Compound, System, Functional, Remark, Nb 3d5/2 core-level shift with respect to Nb bound to 5 Cl atoms in gaseous NbCl₅ [eV]
"(OH + H)/Si(100)-(2×1) (one pair per dimer, all OH on one side of the row)", "Nb atom (bonded to 5 Cl, and to O of the surface) of intact adsorbed NbCl5, surface coverage 0.85 nm⁻²", HSE06 ΔSCF on r2SCAN+rVV10 geometries, "not checked against measurements; the surface is metastable, as it has a lower form; less sure, as electrons probably drifted into a level that the hole pulls down; less sure for a transition metal in a compound", -3.19